DFT results

Calculations on the reaction O-Co(C5H5)* + H2S → O-Co(SH)* + CpH (co-reactant's ligand exchange; following O-H* + CoCp2 → O-Co(C5H5)* + CpH; the grafted Co is bonded to one O and one OH of the surface) on α-cristobalite SiO2(101) with 4.9 single silanols per nm² (1.63 nm² cell) with RPBE//r²SCAN+rVV10 (remark: not checked against measurements; its electronic state is in doubt; the reference surface isn't in its lowest form) yield an adsorption energy prior to reaction, negative for binding of -0.63 eV, a reaction energy with both reactants and products at infinite separation of 0.11 eV, a reaction energy at the most stable site found, from separated reactants to separated products of 0.04 eV and a reaction energy from separated reactants to adsorbed products, before desorption of -0.46 eV.

With HSE06-D3(BJ)//r²SCAN+rVV10, we obtain for the reaction N-SiH2(NHtBu)* + NH2 → N-SiH2(NH2)* + NHtBu (ligand's substitution by a radical; following N-H* + SiH2(NHtBu)2 → N-SiH2(NHtBu)* + tBuNH2; the grafted Si is bonded to one NH of the surface) on β-Si₃N₄(0001), surface coverage 6.0 NH₂ nm⁻² and 6.0 NH nm⁻² (surface supercell of 1.50 nm²) (remark: not checked against measurements; the surface has already gained unpaired spins) an adsorption energy prior to reaction, negative for binding of -0.27 eV.

Calculations on the etch step (*Si)GeH2(OH) + H(g) → *Si• + GeH3(OH)(g) (H• breaking the last Ge-Si back bond, from the Ge side) on (111) surface of silicon with every outermost atom terminated by a single hydrogen atom (in-plane cell area of 1.15 nm²) with RPBE//r²SCAN+rVV10 (remark: not checked against measurements) yield a pre-reaction adsorption energy (negative = favorable) of 0.12 eV, an E_rxn (non-interacting products minus non-interacting reactants) of -1.20 eV, a reaction energy from separated reactants to adsorbed products of -1.05 eV and an E_des of the gaseous product of -0.15 eV.

With r²SCAN+rVV10, we obtain for the reaction BCl3 → BCl2* + Cl* (dissociative adsorption) on bare Ge(100), with buckled dimers (p(2×2)) (1.28 nm² cell) (remark: not checked against measurements) an adsorption energy prior to reaction, negative for binding of -0.99 eV, a reaction energy from separated reactants to product of -1.31 eV and a reaction energy relative to the separated reactants, product at the best site found of -1.49 eV.

Calculations on the etch step (*NH)(*O)SiF2 + HCl(g) → (*NH)SiClF2 + *OH (HCl breaking the Si-O back bond; once the site has reacted with 1 HF) on amorphous Si₂N₂O surface bearing 1.7 NH₂ groups, 3.4 OH groups and 3.4 NH groups per square nanometer (Si centre, initial d(Si–F) = 1.58, 1.60 Å, d(Si–O) = 1.62 Å, d(Si–N) = 1.68 Å, breaking the bond initially 1.62 Å long, 1.18 nm² cell) with r²SCAN+rVV10 (remark: not checked against measurements; a proton is already shared or passed in the adsorbed state; one patch of a glass that a learned potential made; one site of one small amorphous model; the surface is metastable, as it has a lower form) yield a pre-reaction adsorption energy (negative = favorable) of -0.95 eV.

With RPBE//r²SCAN+rVV10, we obtain for the reaction N-H* + Ti(OiPr)4 → N-Ti(OiPr)3* + iPrOH (first ligand exchange) on AlN(10-10) passivated with one NH₂ group per top-layer Al and one H atom per top-layer N (simulation cell of area 0.93 nm²) (remark: not checked against measurements) an adsorption energy prior to reaction (negative values indicate binding) of 0.59 eV, an E_rxn (non-interacting reactants to non-interacting products) of 1.53 eV, a reaction energy from separated reactants to separated products at the most favorable site found of 1.57 eV, a reaction energy from isolated reactants to adsorbed products (before desorption) of 2.47 eV and an energy required to desorb the gaseous product of -0.94 eV.

Calculations on the ligand transfer F* + HI → I* + HF, which hands I to a top Al atom (originally bonded to 5 F) on α-AlF₃(01-12) at its fivefold-coordinated site (cell area 1.92 nm²) with rev-vdW-DF2//r²SCAN+rVV10 (remark: not checked against measurements) yield a pre-reaction adsorption energy, negative for a bound state of -0.70 eV and an energy of the separated products relative to the separated reactants of 0.54 eV.

With RPBE//r²SCAN+rVV10, we obtain for the ligand transfer F* + SiHCl(CH3)2 → Cl* + SiHF(CH3)2, which hands Cl to a top Y atom (originally bonded to 3 O and 3 F) on fluorinated bixbyite Y2O3(111), with 3.1 F per nm² (1.94 nm² cell) (remark: not checked against measurements; the reagent may bind far more strongly at the surface's O) a pre-reaction adsorption energy, negative for a bound state of 0.17 eV.

Calculations on the reaction H2O(g) + Cl* → OH* + HCl(g) (exchange with a surface group; the molecule's H atom bonds to the surface group's Cl atom, and the rest of the molecule stays on the surface) at a surface Ga atom on otherwise clean GaN(10-10) surface (neighbouring N site occupied by H, cell area 1.32 nm²) with r²SCAN+rVV10 (remark: not checked against measurements) yield an adsorption energy prior to reaction, negative for binding of -1.74 eV and a reaction energy with both reactants and products at infinite separation of 1.02 eV.

With rev-vdW-DF2//r²SCAN+rVV10, we obtain for the reaction SiCl4 → SiCl3* + Cl* (dissociative adsorption) on clean amorphous InGaZnO₄ surface (simulation cell of area 1.16 nm²) (remark: not checked against measurements; one patch of a glass that a learned potential made) an adsorption energy prior to reaction (negative values indicate binding) of -1.05 eV, a reaction energy ΔE (separated reactants → product) of -2.51 eV and a ΔE from the isolated reactants to the product at the lowest-energy site found of -2.67 eV.

Calculations on the ligand transfer F* + AlCl(CH3)2 → CH3* + AlFCl(CH3), which hands CH3 to a top In atom (originally bonded to 3 O and 3 F; already with 1 CH3 in place of as many F) on F-terminated bixbyite In₂O₃(111) (3.4 F nm⁻²) (cell area 1.78 nm²) with RPBE//r²SCAN+rVV10 (remark: not checked against measurements; the reagent may bind far more strongly at the surface's O) yield a pre-reaction adsorption energy, negative for a bound state of -1.15 eV.

Calculations on the reaction O-SnMe(NMe2)2* + H2O → O-SnMe(NMe2)(OH)* + HNMe2 (co-reactant's ligand exchange; following O-H* + SnMe(NMe2)3 → O-SnMe(NMe2)2* + HNMe2; the grafted Sn is bonded to one O and one OH of the surface) on hydroxylated wurtzite ZnO(0001), with 5.6 bridging OH per nm² (1.08 nm² cell) with rev-vdW-DF2//r²SCAN+rVV10 (remark: not checked against measurements; the polar slab has an unscreened field; the reference surface relaxed to a lower form; the surface rearranged as it relaxed) yield an adsorption energy prior to reaction, negative for binding of -1.22 eV, a reaction energy with both reactants and products at infinite separation of -0.70 eV, a reaction energy from separated reactants to adsorbed products, before desorption of -1.14 eV and a ΔE_des of the gaseous product of 0.44 eV.

With RPBE//r²SCAN+rVV10, we obtain for the ligand transfer F* + Hhfac → hfac* + HF, which hands hfac to a top Zr atom (originally bonded to 6 F) on ZrF₄ in amorphous form (cell area 1.39 nm²) (remark: not checked against measurements; one site of one small amorphous model) a pre-reaction adsorption energy, negative for a bound state of 0.47 eV, a reaction energy from the separated reactants to the adsorbed products, before desorption of 1.13 eV and a reaction energy from the separated reactants to the separated products, in the surface's lowest form found of 0.64 eV.

With HSE06-D3(BJ)//r²SCAN+rVV10, we obtain for the reaction H2S → SH* + H* (dissociative adsorption) on InAs(110) clean surface (surface supercell of 1.57 nm²) (remark: not checked against measurements) an adsorption energy prior to reaction, negative for binding of -0.88 eV, a reaction energy from separated reactants to product of 0.10 eV and a reaction energy relative to the separated reactants, product at the best site found of -0.92 eV.

Calculations on the reaction SbH3(g) → SbH2* + H* (dissociative adsorption; SbH2 goes to the Ga atom and H to the P atom) at two bonded surface atoms (bare Ga and bare P) on clean GaP(110) surface (simulation cell of area 1.25 nm²) with r²SCAN+rVV10 (remark: not checked against measurements) yield an adsorption energy prior to reaction (negative values indicate binding) of -0.73 eV and a reaction energy ΔE (separated reactants → product) of -1.14 eV.

With r²SCAN+rVV10, we obtain for the reaction ZnEt2 → ZnEt* + Et* (dissociative adsorption) on clean Ag(111) (surface supercell of 1.15 nm²) (remark: not checked against measurements) an adsorption energy prior to reaction, negative for binding of -0.99 eV and a reaction energy from separated reactants to product of -0.68 eV.

Calculations on the etch step CH3Cl(g) → CH3 (on 1 Al) + Cl (on 1 Al) (CH3Cl breaking its C-Cl bond) on clean Al(111) (cell area 1.10 nm²) with RPBE//r²SCAN+rVV10 (remark: not checked against measurements) yield a pre-reaction adsorption energy, negative for a bound state of 0.09 eV and a reaction energy relative to the separated reactants of -1.22 eV.

Calculations on the reaction H2O(g) → OH* + H* (dissociative adsorption; OH goes to the In atom and H to the Sb atom) at two bonded surface atoms (bare In and bare Sb) on clean InSb(110) (1.80 nm² cell) with rev-vdW-DF2//r²SCAN+rVV10 (remark: not checked against measurements) yield an adsorption energy prior to reaction, negative for binding of -0.62 eV and a reaction energy from separated reactants to product of 0.44 eV.

Calculations on the reaction O-Zr(NEtMe)3* + H2O → O-Zr(NEtMe)2(OH)* + HNEtMe (co-reactant's ligand exchange; following O-H* + Zr(NEtMe)4 → O-Zr(NEtMe)3* + HNEtMe; the grafted Zr is bonded to one O and one OH of the surface) on amorphous Ta2O5 with 4.7 OH per nm² (1.27 nm² cell) with ωB97M-V//r²SCAN+rVV10 (remark: not checked against measurements; one patch of a glass that a learned potential made) yield an adsorption energy prior to reaction, negative for binding of -0.72 eV and a reaction energy at the most stable site found, from separated reactants to separated products of -0.83 eV.

Calculations on the etch step *TiF + HF(g) → *TiF-F + H (on 1 O) (HF splitting its H-F bond) on fluorinated rutile TiO2(110), with 5.2 terminal F and 5.2 bridging F per nm² (1.15 nm² cell) with RPBE//r²SCAN+rVV10 (remark: not checked against measurements; sensitive to the slab's thickness; the surface is metastable, as it has a lower form) yield a pre-reaction adsorption energy, negative for a bound state of 0.04 eV and a reaction energy relative to the separated reactants of 0.96 eV.

With ωB97M-V//r²SCAN+rVV10, we obtain for the ligand transfer F* + HCOOH → HCOO* + HF, which hands HCOO to a top Ga atom (originally bonded to 5 F) on fivefold site on the (01-12) surface of GaF₃ (cell area 2.01 nm²) (remark: not checked against measurements) a pre-reaction adsorption energy, negative for a bound state of -1.90 eV, an energy of the separated products relative to the separated reactants of -1.15 eV, a reaction energy from the separated reactants to the adsorbed products, before desorption of -2.47 eV and an energy change on desorption of the gaseous product of 1.32 eV.

With RPBE//r²SCAN+rVV10, we obtain for the etch step CH2F2(g) → CH2F (on 1 As) + F (on 1 Ga) (CH2F2 breaking its C-F bond) on pristine GaAs(110) (in-plane cell area of 1.35 nm²) (remark: not checked against measurements) a pre-reaction adsorption energy (negative = favorable) of 0.12 eV and a product energy relative to the separated reactants of -0.36 eV.

Calculations on the etch step F2(g) → F (on a further Si) + F (on the site's neighbour Ge and a further Ge), with the surface's Ge-Ge parted (the first reaction of F2 near the Si-Ge back bond of (*Ge)2(*GeF)SiF) on Si₀.₅Ge₀.₅(100)(2×1) with two F per dimer (one on each atom) (at a site with one Si that starts bonded to F at 1.59, Ge at 2.38, Ge at 2.39 and Ge at 2.46 Å, 1.22 nm² cell) with rev-vdW-DF2//r²SCAN+rVV10 (remark: not checked against measurements; one random arrangement of the alloy) yield a pre-reaction adsorption energy (negative = favorable) of -0.16 eV and a product energy relative to the separated reactants of -5.15 eV.

Calculations on the reaction Ga(CH3)3(g) → Ga(CH3)2* + CH3* (dissociative adsorption; Ga(CH3)2 goes to the As atom and CH3 to the Ga atom) at two bonded surface atoms (bare Ga and bare As) on clean In₀.₅Ga₀.₅As(110) surface (surface supercell of 1.46 nm²) with ωB97M-V//r²SCAN+rVV10 (remark: not checked against measurements; one random arrangement of the alloy) yield an adsorption energy prior to reaction, negative for binding of -1.00 eV and a reaction energy from separated reactants to product of -1.40 eV.

Calculations on the reaction Cr(CO)6 → Cr(CO)5* + CO (neutral ligand's displacement) on hydroxyl-covered α-Al₂O₃(0001) surface bearing 15.3 bridging OH groups nm⁻² (surface supercell of 1.37 nm²) with r²SCAN+rVV10 (remark: not checked against measurements) yield an adsorption energy prior to reaction, negative for binding of -0.45 eV, a reaction energy with both reactants and products at infinite separation of 0.55 eV, a reaction energy from separated reactants to adsorbed products, before desorption of 0.32 eV and a ΔE_des of the gaseous product of 0.23 eV.

Calculations on the reaction O-InCl2* + H2O → O-InCl(OH)* + HCl (co-reactant's ligand exchange; following O-H* + InCl3 → O-InCl2* + HCl; the grafted In is bonded to one O and two OH of the surface) on hydroxylated β-Ga2O3(010), with 5.8 terminal OH and 5.8 bridging OH per nm² (1.37 nm² cell) with RPBE//r²SCAN+rVV10 (remark: not checked against measurements) yield an adsorption energy prior to reaction, negative for binding of -0.13 eV, a reaction energy with both reactants and products at infinite separation of 0.39 eV, a reaction energy from separated reactants to adsorbed products, before desorption of 0.48 eV and a ΔE_des of the gaseous product of -0.10 eV.

Calculations on the etch step CF3I(g) → CF3 (on 2 Mg and 1 O) + I (on 2 Mg), with the surface's Mg-O parted (CF3I breaking its C-I bond) on pristine MgO(100) (in-plane cell area of 1.41 nm²) with rev-vdW-DF2//r²SCAN+rVV10 (remark: not checked against measurements) yield a pre-reaction adsorption energy (negative = favorable) of -0.33 eV and a product energy relative to the separated reactants of -1.27 eV.

Calculations on the reaction O-H* + ZrCp(NMe2)3 → O-Zr(C5H5)(NMe2)2* + HNMe2 (first ligand exchange) on hydroxylated HfO₂(-111) (monoclinic) with 2.3 terminal OH, 2.3 bridging OH and 2.3 H₂O per square nanometre (surface supercell of 1.31 nm²) with rev-vdW-DF2//r²SCAN+rVV10 (remark: not checked against measurements) yield an adsorption energy prior to reaction, negative for binding of -0.88 eV, a reaction energy with both reactants and products at infinite separation of -1.36 eV and a reaction energy from separated reactants to adsorbed products, before desorption of -0.99 eV.

Calculations on the reaction BCl3(g) + H* → BCl2* + HCl(g) (exchange with a surface group; the two bonds swap partners) at a surface Sn atom next to Ge on Ge(001)-2x1:H (surface supercell of 2.56 nm²) with RPBE//r²SCAN+rVV10 (remark: not checked against measurements) yield an adsorption energy prior to reaction, negative for binding of 0.34 eV, a reaction energy with both reactants and products at infinite separation of 0.73 eV, a reaction energy from separated reactants to adsorbed products, before desorption of 0.97 eV and a ΔE_des of the gaseous product of -0.24 eV.